First-principles data

When H at an interstitial site in amorphous In-Ga-Zn oxide (In:Ga:Zn = 3:1:1 at. ratio) (168-atom cell, configuration 8) is calculated with r²SCAN + transition-state theory (remark: a learned potential made the glass; not checked against measurements), the proton/deuteron diffusivity ratio (100 °C) is 3.2, the proton/deuteron diffusivity ratio (200 °C) is 2.3, the proton/deuteron diffusivity ratio (300 °C) is 2.0 and the proton/deuteron diffusivity ratio (400 °C) is 1.8.
When amorphous indium zinc oxide (In:Zn = 2:1 in atomic ratio) with interstitial hydrogen (168-atom cell, configuration 5) is calculated with r²SCAN + transition-state theory (remark: a learned potential made the glass; not checked against measurements), the proton/deuteron diffusivity ratio (100 °C) is 1.6, the proton/deuteron diffusivity ratio (200 °C) is 1.6, the proton/deuteron diffusivity ratio (300 °C) is 1.5 and the proton/deuteron diffusivity ratio (400 °C) is 1.4.